{"formula": "monoclinic LaNb3O9 (1 0 -2)", "sg": "P2_1/m", "case": "outermost layer 2 O, subsurface 2 O and LaO", "xc": "r²SCAN", "outward relaxation of surface O atoms relative to the slab center [Å]": -0.08}
{"formula": "Ge", "case": "Au diffusing interstitially, q = +1", "xc": "RPA+ on r²SCAN's orbitals", "activation energy for 3D migration [eV]": 0.19}
{"formula": "Pb(OH)I", "sg": "Pnma", "case": "I vacancy, in equilibrium with the phases into which the crystal would decompose", "xc": "r²SCAN with HSE06 band edges", "formation energy with the Fermi level at midgap [eV]": 0.51}
{"formula": "La2Ni4GaP3", "sg": "P-4m2", "case": "(100) surface, ending in LaNi2P2 over LaNi2GaP", "xc": "r²SCAN", "WF [eV]": 3.7}
{"formula": "BaTe", "sg": "P63/mmc", "case": "Y on Ba's site", "xc": "HSE06", "remark": "further charges may be stable", "trap level E_t − E_v (0/+1) [eV]": 1.88, "trap depth E_c − E_t (0/+1) [eV]": 0.13}
{"formula": "monoclinic Na2UTe2O10 (0 0 1)", "sg": "C2/m", "case": "outermost layer O, subsurface Te", "xc": "r²SCAN", "calculated forbidden gap width at the crystal surface [eV]": 2.41}
{"formula": "hexagonal Co3N", "case": "neutral Co monovacancy, Co-rich", "xc": "r²SCAN", "formation energy before geometry optimization [eV]": 0.73, "change in total magnetization [μB]": 1.7}
{"formula": "orthorhombic Pd3B", "sg": "Pnma", "case": "isolated Cu impurity", "xc": "r²SCAN", "remark": "it replaces Pd", "solution energy E_sol at solute saturation [eV]": 0.24, "relaxation volume ΔV_rel [Å³ per solute atom]": -2.8}
{"formula": "orthorhombic CsTmZnSe3", "sg": "Cmcm", "case": "Ni on the Zn site", "xc": "HSE06", "remark": "4f levels left out", "trap level E_t − E_v (−1/0) [eV]": 1.49, "trap depth E_c − E_t (−1/0) [eV]": 1.57}
{"formula": "orthorhombic Pr3Mn4Sn4 (1 0 0)", "sg": "Immm", "case": "outermost layer Pr3Mn4Sn4, subsurface Pr3Mn4Sn4", "xc": "r²SCAN", "outward relaxation of surface Mn atoms relative to the slab center [Å]": -0.07, "outward relaxation of surface Sn atoms relative to the slab center [Å]": 0.10}
{"formula": "rhombohedral Pb2ZrTiO6", "sg": "R3m", "case": "Fe interstitial", "xc": "HSE06", "remark": "further charges may be stable", "trap level E_t − E_v (0/+1) [eV]": 3.19, "trap depth E_c − E_t (0/+1) [eV]": 0.71}
{"formula": "ceria (CeO2)", "sg": "Fm-3m", "case": "N on the O site", "xc": "r²SCAN with HSE06 band edges", "emission bandwidth at 300 K for electron capture by a center of charge 0 [eV]": 0.45}
{"formula": "CuAu-ordered CuAlS2", "case": "Cu monovacancy, in the growth that favours it most", "xc": "r²SCAN with HSE06 band edges", "formation energy in the 0 charge state with the Fermi level at the valence band maximum [eV]": 0.62, "formation energy in the -1 charge state with the Fermi level at the valence band maximum [eV]": 0.85}
{"formula": "RhSn4", "sg": "P3121", "case": "neutral Rh vacancy, Rh-rich", "xc": "r²SCAN", "formation energy before geometry optimization [eV]": 2.73, "change in total magnetization [μB]": 0.0}
{"formula": "bixbyite In2O3", "case": "Mg on the In site adjacent to Mg on the In site", "xc": "HSE06", "total magnetization for charge state q = 0 [μB]": 0, "total magnetization for charge state q = -2 [μB]": 0}
{"formula": "tetragonal Ta3Si", "sg": "P4_2/n", "case": "Ta diffusing interstitially, path: the easiest that leads in all three directions", "xc": "r²SCAN on a learned potential's paths", "3D migration barrier [eV]": 1.00}